crystal & system & functional & remark & result \\
\hline
gaseous SeO2Cl⁻ & singlet, anion of: chlorodioxoselenium & ωB97X-D3(BJ) & - & ZPVE 0.188 eV \\
gaseous SiF3(acac)⁻ & doublet, anion of: (acetylacetonato)trifluorosilane & ωB97X-D3(BJ) & - & ZPVE 3.299 eV \\
gaseous AlMe2(SiCl3) & name: dimethyl(trichlorosilyl)aluminium & ωB97X-D3(BJ) & - & ZPVE 2.111 eV \\
gaseous Ir(PH3)⁺ & triplet, cation of: (phosphine)iridium & ωB97X-D3(BJ) & - & ZPVE 0.771 eV; harmonic wavenumber of the lowest-frequency vibration 397 1/cm; maximum harmonic vibrational wavenumber 2546 1/cm \\
gaseous Sn(OH) & name: hydroxotin & ωB97X-D3(BJ) & - & ZPVE 0.323 eV \\
gaseous TaO(NH2)3⁻ & doublet, anion of: triamidooxotantalum & ωB97X-D3(BJ) & the ion is at best metastable & ZPVE 2.076 eV \\
gaseous GaCl2⁻ & singlet, anion of: gallium dichloride & ωB97X-D3(BJ) & - & ZPVE 0.040 eV \\
gaseous Ta(GeH3)Cl4 & name: tetrachloro(germyl)tantalum & ωB97X-D3(BJ) & - & ZPVE 0.791 eV \\
gaseous Mg(OH)2 & name: dihydroxomagnesium & ωB97X-D3(BJ) & - & ZPVE 0.638 eV; harmonic wavenumber of the lowest-frequency vibration 57 1/cm; maximum harmonic vibrational wavenumber 4084 1/cm \\
gaseous S2⁻ & doublet, anion of: disulfur & ωB97X-D3(BJ) & - & ZPVE 0.039 eV; ω_harm 632 1/cm \\
gaseous HfCpCl⁻ & doublet, anion of: chloro(cyclopentadienyl)hafnium & ωB97X-D3(BJ) & - & ZPVE 2.270 eV \\
gaseous TaI4⁻ & triplet, anion of: tantalum tetraiodide & ωB97X-D3(BJ) & - & ZPVE 0.061 eV; harmonic wavenumber of the lowest-frequency vibration 26 1/cm; maximum harmonic vibrational wavenumber 211 1/cm \\
gaseous SbH2(SMe)⁺ & doublet, cation of: dihydrido(methanethiolato)antimony & ωB97X-D3(BJ) & - & ZPVE 1.418 eV; harmonic wavenumber of the lowest-frequency vibration 68 1/cm; maximum harmonic vibrational wavenumber 3197 1/cm \\
gaseous SeH(NH2)⁺ & doublet, cation of: amidohydridoselenium & ωB97X-D3(BJ) & - & ZPVE 0.920 eV; harmonic wavenumber of the lowest-frequency vibration 368 1/cm; maximum harmonic vibrational wavenumber 3667 1/cm \\
gaseous SeMe(NCO) & name: (isocyanato)(methyl)selenium & ωB97X-D3(BJ) & - & ZPVE 1.389 eV; harmonic wavenumber of the lowest-frequency vibration 28 1/cm; maximum harmonic vibrational wavenumber 3200 1/cm \\
gaseous PH2Et & name: ethylphosphine & ωB97X-D3(BJ) & - & ZPVE 2.290 eV \\
gaseous Ta(NEt)Br3⁻ & doublet, anion of: tribromo(ethylimido)tantalum & ωB97X-D3(BJ) & - & ZPVE 1.983 eV \\
gaseous Ni(C2H4)(CO)⁺ & doublet, cation of: carbonyl(ethylene)nickel & ωB97X-D3(BJ) & - & ZPVE 1.674 eV \\
gaseous AlH2(NMe2)⁻ & doublet, anion of: (dimethylamido)dihydridoaluminium & ωB97X-D3(BJ) & the ion is at best metastable & ZPVE 2.539 eV \\
gaseous PtBr2(CO) & name: dibromo(carbonyl)platinum & ωB97X-D3(BJ) & - & ZPVE 0.276 eV; harmonic wavenumber of the lowest-frequency vibration 44 1/cm; maximum harmonic vibrational wavenumber 2241 1/cm \\
gaseous AlMe(Me-amd)⁺ & singlet, cation of: (N,N'-dimethylacetamidinato)(methyl)aluminium & ωB97X-D3(BJ) & - & ZPVE 4.616 eV \\
gaseous ScS⁻ & singlet, anion of: scandium monosulfide & ωB97X-D3(BJ) & - & ZPVE 0.034 eV; ω_harm 555 1/cm \\
gaseous InMe2(GeH3)⁺ & doublet, cation of: (germyl)dimethylindium & ωB97X-D3(BJ) & - & ZPVE 2.561 eV \\
gaseous MoCl3(NEt2)⁻ & quartet, anion of: trichloro(diethylamido)molybdenum & ωB97X-D3(BJ) & - & ZPVE 3.887 eV \\